| crystal | system | method | remark | result |
|---|---|---|---|---|
| amorphous SiO2 (OSiMe3: 2.1 nm⁻², OH: 2.1 nm⁻²) | Cl atom (bonded to Hf; Cl-Hf 2.34 Å; one of 2 alike) of intact adsorbed HfCl4, surface concentration Γ = 0.69 nm⁻² | PBEsol ΔSCF on r2SCAN+rVV10 geometries | not checked against measurements; one small patch, and a learned potential made the glass; the surface is metastable, as it has a lower form | core-level Cl 2p3/2 binding-energy shift (relative to Cl bonded to Hf in gaseous HfCl4) -2.51 eV |
| bare monoclinic HfO2(-111) | Cl atom (bonded to 2 Hf of the surface) of reacted GeCl4 (split into Cl3Ge (on Hf and O) and Cl (on Hf)), coverage 0.76 per nm² | HSE06 ΔSCF on r2SCAN+rVV10 geometries | not checked against measurements; other products may be lower | core-level Cl 2p3/2 binding-energy shift (relative to Cl bonded to Ge in gaseous GeCl4) -3.03 eV |
| bare m-ZrO2(001) surface | Cl atom (in ClMoO2; bonded to Mo) of reacted MoO2Cl2 (split into ClMoO2 (on O and Zr) and Cl (on Zr)), surface concentration Γ = 0.93 nm⁻² | PBEsol ΔSCF on r2SCAN+rVV10 geometries | not checked against measurements; the surface is metastable, as it has a lower form; other products may be lower | core-level Cl 2p3/2 binding-energy shift (relative to Cl bonded to Mo in gaseous MoO2Cl2) -1.76 eV |
| bare Cu(100) surface | Cl atom (in Cl5Si2; bonded to Si, and to Cu of the surface; Cl-Si 2.17 Å, Cl-surface Cu 2.55 Å) of reacted Si2Cl6 (split into Cl5Si2 (on Cu) and Cl (on Cu)), surface concentration Γ = 0.99 nm⁻² | PBEsol ΔSCF on r2SCAN+rVV10 geometries | not checked against measurements; other products may be lower | core-level Cl 2p3/2 binding-energy shift (relative to Cl bonded to Si in gaseous Si2Cl6, after adding the adsorbate-free surface's work function) -2.62 eV |
| TiN(111), with a full layer of NH in the places of the next N | Cl atom (in AlCl2; bonded to Al; accepting an H bond from N; one of 2 alike) of the adsorbed product of the step N-H* + AlCl3 → N-AlCl2* + HCl, coverage 1.08 per nm² | r2SCAN ΔSCF on r2SCAN+rVV10 geometries | not checked against measurements; an idealized termination; the product may have lower forms | core-level Cl 2p3/2 binding-energy shift (relative to Cl bonded to Al in gaseous AlCl3, after adding the adsorbate-free surface's work function) -4.79 eV; initial-state part of the Cl 2p3/2 shift (relative to Cl bonded to Al in gaseous AlCl3, after adding the adsorbate-free surface's work function) -2.95 eV; final-state (screening) part of the Cl 2p3/2 shift (relative to Cl bonded to Al in gaseous AlCl3, after adding the adsorbate-free surface's work function) -1.84 eV |
| clean amorphous Al2O3 | Cl atom (bonded to Al of the surface) of reacted SiH2Cl2 (split into ClH2Si (on O) and Cl (on Al)), surface concentration Γ = 0.90 nm⁻² | r2SCAN ΔSCF on r2SCAN+rVV10 geometries | not checked against measurements; one small patch, and a learned potential made the glass; other products may be lower | core-level Cl 2p3/2 binding-energy shift (relative to Cl bonded to Si in gaseous SiH2Cl2) -2.11 eV; initial-state part of the Cl 2p3/2 shift (relative to Cl bonded to Si in gaseous SiH2Cl2) -1.26 eV; final-state (screening) part of the Cl 2p3/2 shift (relative to Cl bonded to Si in gaseous SiH2Cl2) -0.85 eV |
| hydroxylated wurtzite ZnO(0001) with a bridging OH density of 5.6 × 10¹⁴ cm⁻² | Cl atom (bonded to Cl) of intact adsorbed Cl2, surface concentration Γ = 0.92 nm⁻² | PBEsol ΔSCF on r2SCAN+rVV10 geometries | not checked against measurements; the slab has an unscreened polarization field; partly dissociated, with a bond stretched by over 18%; at best metastable, as a reacted form is lower; a bond of the surface opens; less sure, as electrons probably drifted into a level that the hole pulls down | core-level Cl 2p3/2 binding-energy shift (relative to Cl bonded to Cl in gaseous Cl2) -5.97 eV |
| bare Co(0001) surface | Cl atom (bonded to 3 Co of the surface; one of 2 alike) of the adsorbed product of the step TiCl3* → TiCl2* + Cl* (earlier: TiCl4 dissociates at its bond to Cl), surface concentration Γ = 1.19 nm⁻² | RPBE ΔSCF on r2SCAN+rVV10 geometries | not checked against measurements; the product may have lower forms | core-level Cl 2p3/2 binding-energy shift (relative to Cl bonded to Ti in gaseous TiCl4, after adding the adsorbate-free surface's work function) -2.49 eV |
| uncovered (111) face of CoSi2 with a terminal silicon–cobalt–silicon trilayer | Cl atom (bonded to Si of the surface) of reacted WOCl4 (split into Cl2OW (on Co and Si), Cl (on Si) and Cl (on Co and Si)), surface concentration Γ = 0.91 nm⁻² | r2SCAN ΔSCF on r2SCAN+rVV10 geometries | not checked against measurements; other products may be lower | core-level Cl 2p3/2 binding-energy shift (relative to Cl bonded to W in gaseous WOCl4, after adding the adsorbate-free surface's work function) -1.69 eV; initial-state part of the Cl 2p3/2 shift (relative to Cl bonded to W in gaseous WOCl4, after adding the adsorbate-free surface's work function) -0.17 eV; final-state (screening) part of the Cl 2p3/2 shift (relative to Cl bonded to W in gaseous WOCl4, after adding the adsorbate-free surface's work function) -1.52 eV |
| clean (110) face of TiO2 in the rutile structure | Cl atom (in Cl3Si; bonded to Si; Cl-Si 2.01 Å; one of 2 alike) of the adsorbed product of the step Si2Cl6 → SiCl3* + SiCl3* (SiCl3 = trichlorosilyl), surface concentration Γ = 0.87 nm⁻² | PBEsol ΔSCF on r2SCAN+rVV10 geometries | not checked against measurements; the product may have lower forms | core-level Cl 2p3/2 binding-energy shift (relative to Cl bonded to Si in gaseous Si2Cl6) -1.06 eV |